| compound | system | theory | remark | net number of Ni atoms deposited per unit area per cycle at 400 °C [atoms/nm²] |
|---|---|---|---|---|
| thermal ALD of Ni on Ni(111) using Ni(dmap)2 followed by (CH3)3CNH2 | doses: 10 Pa for 2 s then 100 Pa for 10 s, with 5 s purges, dmap: 1-dimethylamino-2-propoxide | a mean-field microkinetic model on optB88-vdW//rev-vdW-DF2 (worse than guessing on published processes) | this model missed its lab check; the model has no sink for the precursor's carbon, so any that stays limits growth; no growth of Ni, with solid C favoured; that may be false, as this functional puts deposition too far uphill | 0.00 |